{"compound": "MoNiPt2", "space_group": "Pmmm", "method": "DFT (r2SCAN)", "asymmetry parameter η of the Mo EFG tensor": 0.66}
{"compound": "CaPt2Ge", "space_group": "Cmcm", "method": "DFT (r2SCAN)", "asymmetry parameter η of the Ge EFG tensor": 0.38}
{"compound": "Mo2Ni6Ir", "space_group": "Fmmm", "method": "DFT (r2SCAN)", "asymmetry parameter η of the Mo EFG tensor": 0.15, "electric field gradient Vzz at Ir [×10²¹ V/m²]": -1.72, "asymmetry parameter η of the Ir EFG tensor": 0.25}
{"compound": "PuPdPt2", "space_group": "P4/mmm", "method": "DFT (r2SCAN)", "asymmetry parameter η of the Pd EFG tensor": 0.09, "electric field gradient Vzz at Pt [×10²¹ V/m²]": -18.8, "asymmetry parameter η of the Pt EFG tensor": 0.34}
{"compound": "SrIr6SiAs3", "space_group": "P-6m2", "method": "DFT (r2SCAN)", "asymmetry parameter η of the As EFG tensor": 0.25}
{"compound": "Ti2RhPt5", "space_group": "Pbam", "method": "DFT (r2SCAN)", "asymmetry parameter η of the Rh EFG tensor": 0.18}
{"compound": "Zr3NiPt2Zn2Al", "space_group": "Amm2", "method": "DFT (r2SCAN)", "asymmetry parameter η of the Al EFG tensor": 0.25}
{"compound": "NiRh4Ir7", "space_group": "P-1", "method": "DFT (r2SCAN)", "asymmetry parameter η of the Ni EFG tensor": 0.21}